- (11-20) rhombohedral ZnIn4P4S surface [R3m], 8.2 Å slab: HSE12s calculated band gap 2.0 eV
- triclinic YAu3Ga2 [P-1], neutral Y on the Au site (Y_Au) (next to 3 Au, 5 Ga and 2 Y), 24-atom cell, chemical potentials of the pure elements: LDA (remark: doubtful: it includes the strain energy of another functional's geometry) defect formation energy -0.2 eV
- CuGaSn2O6 [R3], Hg substituting for Ga, 1 in 4: LDA (remark: doubtful: it includes the strain energy of another functional's geometry) substitutional energy 3.0 eV
- orthorhombic HfCoNi3Ga3 [I2_12_12_1]: PBEsol power reflection coefficient at 589 nm 47.93 %, real part of the complex refractive index at 589 nm 3.346, optical extinction coefficient at a wavelength of 589 nm 2.610, real part of the complex refractive index at 193 nm 1.683, optical extinction coefficient at a wavelength of 193 nm 2.280
- hexagonal Ti4SiC2Sb [P-6m2], neutral Ti on the Sb site (Ti_Sb), 32 atoms per supercell: PBEsol density of states within about 0.4 eV of the Fermi energy 0.550 states/eV per atom
- (100) tetragonal HfCuGe2 surface [P4/nmm], 5.6 Å slab: PET-OMAD-S (machine-learned potential) specific surface energy 1.8 J m⁻²
- tetragonal ordered Ta0.5Nb0.5C [I4_1/amd]: r²SCAN+SOC density of states within about 0.2 eV of the Fermi energy 0.332 states/eV per atom
- BaRhAl6 [P4/mmm]: r²SCAN+rVV10 density of states within about 0.4 eV of the Fermi energy 0.363 states/eV per atom
- hexagonal WCoGe [P-62m]: r²SCAN heat of formation 0.1 eV atom⁻¹
- orthorhombic Mn7CrCo [Fmm2]: r²SCAN density of states within about 0.4 eV of the Fermi energy 1.355 states/eV per atom
- monoclinic Al2S3 (aluminium sulphide) [C2/m]: HSE06 calculated width of the largest electronic gap close to EF 2.656 eV, calculated energy of the lowest unoccupied state relative to the highest occupied state 2.656 eV [experimental value: Al2S3 (α, P61): band gap 4.1 eV (300 K)]
- HfNb3CN2 [Imm2]: PBEsol (remark: without LO-TO splitting) highest optical phonon frequency at Γ 665 cm⁻¹